Calculated properties

crystal, symmetry, system, method, remark, result
amorphous SiO2 with surface densities of 2.1 OSi(CH3)3 and 2.1 OH per nm², -, "C atom (in C5H9N2, which has no bond to the surface; bonded to H, C and N; one of 2 alike) of reacted 1,3-dimethylimidazol-2-ylidene (turned into C5H9N2 (with H from the slab, with no bond to the surface)), coverage 0.69 per nm²", r²SCAN+rVV10, "one small patch, and a learned potential made the glass; the surface is metastable, as it has a lower form; other products may be lower", d(C–H) 1.08 Å; interatomic distance between bonded C atoms 1.36 Å; d(C–N) 1.38 Å; vertical offset Δz from the highest non-H atom of the pre-adsorption surface -1.1 Å
tantalum arsenide, I41md, "unsupported 0.59-nm-thick nanosheet with (001) faces, made, 4 atomic layers, unlike faces with the top one Ta-terminated, with 8.4 N atoms/nm² adsorbed in an ordered layer on the top face, 300 K, current along the more conductive in-plane <100> axis", PBEsol + non-self-consistent spin-orbit coupling on rescaled r²SCAN geometries, not checked against measurements, ballistic conductance divided by width (G_b/W) 6.37 G₀/nm; ballistic conductance normalised to cross-sectional area 0.847 ×10¹⁵ S/m²; conductance per unit cross section relative to bulk in the ballistic limit 25.7; conductivity normalised by its bulk value at the same constant τ 23.1
Al3Cu2, P-3m1, "interstitial N (N_i), having pushed one Cu off its site", r²SCAN + defect scattering theory, "not checked against measurements; less reliable, as a host atom has left its site", "Δρ_0,avg/c in the dilute limit 32.8 μΩ cm per at.%; a-axis residual resistivity per atomic percent in the dilute limit 30.1 μΩ cm per at.%; Δρ_0,c per at.% in the dilute limit 38.2 μΩ cm per at.%"
"first transition structure for solution-phase (water) oxidation of the Si–Ge linkage of Si(GeH3)(OH)2–GeH3, a cluster model of SiGe, by H2SO5", -, "3 further explicit waters, etchant at 1 mol/L, its parts already together, multistep oxidation; at this point: Si-O forms and H transfer", B3LYP-D4/C-PCM, -, Si–Ge_LG distance (LG: leaving group) 2.398 Å; magnitude of the imaginary wavenumber 31 cm-1; forming Si–O bond distance 2.356 Å; angle of the bond being formed to the leaving-group bond 86 deg
(10-10) surface of AlN with one OH group bonded to each outermost aluminum and one hydrogen atom to each outermost nitrogen, -, "band of the C-H stretch of CH3 bonded to N (mixed with the antisymmetric C-H stretch of CH3 bonded to N; the 2nd highest in wavenumber of 3 such; one mode per cell) at the reacting site after the step O-H* + Hf(NMe2)4 → O-Hf(NMe2)3* + HNMe2, 0.9 nm² cell", PBEsol, the product may have lower forms, harm. freq. 2875 cm-1
La(C2O4)2(H2O)4⁻ (aq), -, "dodecahedral, singlet, ligand bound by 4 carboxyl O; ligand, in any protonation state: oxalate", B3LYP-D4/C-PCM with 12 explicit outer waters, -, La–O(ligand carboxyl) bond distance (mean) 2.567 Å; ⟨r(La–OH2)⟩ 2.655 Å; number of hydrogen bonds donated to outer-sphere water molecules 8; number of solute–outer water hydrogen bonds with the solute as acceptor 9
B interstitial at the (112)[1-10] symmetric tilt GB in C11b MoSi2, -, one solute atom per 0.82 nm², RPBE, not checked against measurements, "minimum segregation energy over all sites, referenced to an interstitial site in bulk MoSi2 (negative = attractive) -1.37 eV"
amorphous HfO2 with 6.7 F per nm², -, "surface Hf atom (bonded to 3 O and 3 F, and to P of the adsorbate; 2.7 Å below the adsorbate-free surface's top heavy atom) beside intact adsorbed PH3, coverage 0.84 per nm²", r²SCAN ΔSCF on r²SCAN+rVV10 geometries, "its lab check passed, but had no case like this; one small patch, and a learned potential made the glass; the surface is metastable, as it has a lower form; a bond of the surface opens; less sure for a transition metal in a compound", Hf 4f7/2 CLS relative to the substrate component 0.59 eV; initial-state component of the Hf 4f7/2 binding energy shift with respect to the substrate line 0.47 eV; Hf 4f7/2 final-state shift vs. the substrate line 0.12 eV
NbAl3, I4/mmm, "dissolved Rh, rich limits set by the pure elements or spontaneous vacancies, ignoring other compounds", PBEsol on r²SCAN geometries, the same calculation in r2SCAN missed its lab check, "activation energy for Al-vacancy-mediated diffusion at equilibrium under Nb-rich conditions, referenced to the most stable site 3.70 eV; Q (V_Al mechanism, equilibrium, Al-rich, from the most stable site) 5.84 eV"
reaction (Cp)* → cyclo[CCHCHCHCH]* + H* on Si-terminated HfSi(210) (axes b < c < a), -, -, RPBE//rev-vdW-DF2, not checked against measurements, "reaction energy relative to isolated adsorbed species, without coadsorbate interactions 0.35 eV"
SiH3SiH2 adsorbed on the Si-terminated TaSi2(10-12) surface precovered with 11.8 Si atoms/nm², -, 1.53 nm² cell, rev-vdW-DF2, -, shortest adsorbate-surface Si-Si bond length 2.34 Å; maximum Si–H bond distance in the adsorbate 1.50 Å; d_Si–Si of the adsorbed species 2.35 Å
monoclinic zirconia, P21/c, "O-Nb pair (O_i–Nb_Zr), charge 0, spin 1/2, about C1 symmetry, nucleus: Nb with 7 O at 1.92 to 2.39 Å, part of the defect, 3.72 Å from the atom with the most spin", HSE06, transition-metal guests' couplings missed their lab check; this charge is never the stable one, smallest-magnitude ⁹³Nb A-tensor eigenvalue -0.09 MHz; ⁹³Nb HFC principal value (middle in magnitude) 0.62 MHz; principal component of A(⁹³Nb) with the largest absolute value -0.66 MHz; core-polarization contribution to the ⁹³Nb isotropic hyperfine coupling constant 0.04 MHz
HZO, Cmmm, "P-for-O substitution (P_O), on the 4g site with 1 Hf + 2 Zr neighbours at a mean 2.10 Å", DD-RSH-CAM, this method missed its lab check, highest thermodynamically stable charge state 7 e
amorphous-phase Al3O3N, -, "reaction Al-O + H2 → Al-H + H-O of one molecule with one Al-O bond, at one 1.74 Å bond picked for a low transition state, with the attacked Al bonded to 3 O and 1 N, and the leaving O to 3 Al at angles of 117° and 126° to the bond, at the transition state", r²SCAN+rVV10, a learned potential made the glass; the attacked bond doesn't fully break, imaginary frequency (rest of the glass fixed) 595 cm-1; r(Al_attacked–O_leaving) 1.81 Å; distance from the molecule-derived attacking H to the attacked Al site 2.09 Å; H(attacking)–H(transferred) distance 1.08 Å; internuclear distance r from the migrating H to the leaving-group O 1.15 Å
the reaction Al(CH3)(Cp)* → Al(Cp)* + CH3* on Al-terminated D023-ZrAl3(110), -, -, harmonic transition-state theory on RPBE//rev-vdW-DF2, -, "log10(k_1/s⁻¹), forward step, T = 200 °C 11.9; log10(k_1/s⁻¹), forward step, T = 300 °C 12.0; log10(k_1/s⁻¹), forward step, T = 400 °C 12.1; log10 of the backward rate constant in site⁻¹ s⁻¹ at 300 °C and unit coverages 8.6"
a-GaZnO (Ga:Zn = 5:1), -, "O atom (bonded to 2 Ga and 1 Zn; 2.10 Å from the defect) at an O vacancy holding two H (charge +2; as one H on metal and a hydroxyl; the missing O was bonded to 2 Ga and 1 Zn; nearest metals Ga at 1.8 Å, Ga at 2.1 Å, Zn at 2.5 Å, Ga at 2.9 Å and Ga at 3.1 Å)", r2SCAN, "not checked against measurements; a learned potential made the glass; without the cell's charged background, about 0.2 eV higher per unit of positive charge; with the core hole its sign may differ", initial-state O 1s core-level binding energy shift relative to the O average in the defect-free film 0.16 eV; initial-state O 1s core-level shift (CLS) from the same atom's binding energy in the pristine structure 0.37 eV
β-silicon nitride, -, "As-for-Si substitution (As_Si), charge -3, As relaxed off the site, like an interstitial beside a vacancy, no free-carrier scattering, 1e20 defects/cm³, 300 K, relaxation-time approximation", r²SCAN + T-matrix and Boltzmann transport, this method missed its lab check on dopants that give free carriers; the defect's scattering is probably a little low; this method makes the pure crystal's conductivity far too high, phonon frequency at 50% thermal conductivity accumulation 2.5 THz; phonon MFP at 50% thermal conductivity accumulation 390 nm
clean Mo(110), -, "Cl atom (bonded to 3 Mo of the surface) of reacted SiH3Cl (split into SiH2 (on Mo), H (on Mo) and Cl (on Mo)), coverage 0.89 per nm²", r²SCAN on r²SCAN+rVV10 geometries, other products may be lower, "ground-state Bader charge of Cl -0.65 e; Bader charge of Cl with the core hole (hole charge included) -0.12 e; ΔN_Bader of the adsorbate (core-hole state minus ground state, overestimates charge transfer) 0.50"
anosovite-type tantalum(V) nitride, -, "Pt-for-Ta substitution (Pt_Ta), on the 8f site with 6 N neighbours at a mean 2.09 Å", DD-RSH-CAM, a further charge may be stable, highest thermodynamically stable charge state 3 e
the aqueous cleavage of the Si-Si bond of Si(OH)3-Si(OH)3 (a cluster model of silicon) by water, -, "3 further explicit waters, in pure water, associative path", ωB97M-V/SMD//B3LYP-D4, this method missed its lab check, "electronic energy of the pre-reaction complex with respect to the separated reactants -55.6 kJ mol⁻¹; ΔE_el(separated reactants → TS1, Si–O formation + 2 H transfers) 24.6 kJ mol⁻¹; electronic energy ΔE of the first intermediate (an adduct) with the separated reactants as zero 13.9 kJ mol⁻¹; electronic energy of transition state 2, where the silicon–silicon bond breaks, relative to infinitely separated reactants 43.6 kJ mol⁻¹; electronic energy of the second intermediate (bond cleaved, new group on the central atom) relative to the separated reactants 1.9 kJ mol⁻¹; third transition-state electronic energy for 3 hydrogen transfers, referenced to infinitely separated reactants 44.1 kJ mol⁻¹"
all-amorphous HfO2-on-InGaZnO4 stack, -, O atom (bonded to 1 Zn at 1.96 Å and 2 Hf at 1.98 to 2.36 Å; 2.1 Å into the amorphous HfO2 from the interface) in a stack, HSE06 ΔSCF, atoms' shifts narrowly missed their lab check; one small model of the interface, O 1s CLS vs. mean BE inside a-HfO2 -0.34 eV
1T-hafnium disulfide, -, Cu-for-Hf substitution (Cu_Hf), r²SCAN+rVV10 with HSE06 band edges, less sure for a partly filled d or f shell; a lower state may be missing; this method missed its lab check, charge-state transition level (-1/-2) referenced to the VBM 0.96 eV; charge-state transition level (-1/-2) under the CBM 0.89 eV; charge-state transition level (-2/-3) referenced to the VBM 1.49 eV; charge-state transition level (-2/-3) under the CBM 0.37 eV
gas-phase protolysis Ru(Me-amd)2(CO)2 + N2H4 → Ru(Me-amd)(NH2NH)(CO)2 + HMe-amd, -, "HMe-amd: N,N'-dimethylacetamidine, Me-amd: N,N'-dimethylacetamidinate", transition-state theory with Eckart tunneling on r²SCAN-D4//ωB97X-D3(BJ), "the same calculation in ωB97M-V missed its lab check on rates; overstated, as the saddle lies below the reactants", common logarithm of the high-pressure limiting rate coefficient in cm³ molecule⁻¹ s⁻¹ at 100 °C -14.5; common logarithm of the high-pressure limiting rate coefficient in cm³ molecule⁻¹ s⁻¹ at 200 °C -13.0; common logarithm of the high-pressure limiting rate coefficient in cm³ molecule⁻¹ s⁻¹ at 300 °C -12.7; common logarithm of the high-pressure limiting rate coefficient in cm³ molecule⁻¹ s⁻¹ at 400 °C -12.9
amorphous SiO2 between W(110) electrodes with 1.8 more O per nm², -, O atom (bonded to 1 Si at 1.60 Å and 1 Al at 1.72 Å with an angle of 123°; bonded to the added Al; 4.2 Å into the amorphous SiO2 from the electrode's outer plane) at Al on Si's site (3.0 Å into the amorphous SiO2 from the electrode's outer plane) in a stack, r²SCAN ΔSCF, "atoms' shifts narrowly missed their lab check; one small model of the interface; the stack has a lower, rebuilt form; includes a wider rearrangement of the stack; the shift's zero is unsure by a few tenths of an eV", ΔBE(O 1s) vs. the defect-free a-SiO2 average at 3–5.5 Å from the metal -1.29 eV